Crystal  Space group  Case  Functional  Remark  Result
Pb2Hg2S3Se  R3m  -  PBE  -  electron effective mass 0.19 mₑ
LaMnPb2  I4/mmm  -  SCAN  not the ground state  electronic density of states near the Fermi level (within about 0.2 eV) 0.530 states/eV per atom; DOS spin polarization near E_F -4.57 %; maximum site-projected spin moment 4.155 μB
ZrNbCrN3  Imm2  -0.75% biaxial strain in the (001) plane  PBEsol  -  electronic density of states near the Fermi level (within about 0.2 eV) 0.455 states/eV per atom; DOS spin polarization near E_F 5.64 %; maximum site-projected spin moment 2.260 μB; E_strain 2.067 meV per atom; average in-plane stress (tensile positive) -4.014 GPa
ordered Hf0.5Zr0.5O2  P-4m2  +2.4% biaxial (100) strain at constant perpendicular cell length  PBE  -  E_strain 12.67 meV per atom; average in-plane stress (tensile positive) 7.139 GPa
cubic SnP  -  -4.5% strain applied along the [001] axis  PBE+D3(BJ)  -  electronic density of states near the Fermi level (within about 0.2 eV) 0.331 states/eV per atom; uniaxial stress (+ tensile, − compressive) -10.69 GPa
Cd3ZnSe2Te2  P3m1  -4.5% strain applied along the [0001] axis  r2SCAN  -  E_strain 12.16 meV per atom; uniaxial stress (+ tensile, − compressive) -2.693 GPa
ordered CdS0.75Se0.25  P3m1  -1.5% biaxial (0001) strain at constant perpendicular cell length  optB88-vdW  -  electron effective mass 0.10 mₑ
CaNbO2S  P4/mmm  at the lattice parameters of SrNbO2S  LDA  -  electronic density of states near the Fermi level (within about 0.2 eV) 0.267 states/eV per atom; VRH shear modulus G 54.21 GPa; VRH-averaged elastic modulus E 143.2 GPa; second-order elastic constant C11 318.3 GPa; second-order elastic constant C12 92.43 GPa; second-order elastic constant C13 40.74 GPa
wolframite-type ZnWO4  -  +1% strain applied along the [010] axis  PBE  doubtful  hole effective mass (harmonic mean over directions) 1.164 mₑ
GeSi7  P-4m2  -1% biaxial strain in the (001) plane  PBE  -  atomic volume 20.6 Å³ per atom
MnNi2Ge2  Cmcm  (100)-plane biaxial strain: -3%  LDA  doubtful  longest Mn bond length in the first coordination shell 2.708 angstrom; strain perpendicular to the (100) plane 2.870 %
GaAlSb2  P-4m2  -  PBEsol  -  atomic volume 29.0 Å³ per atom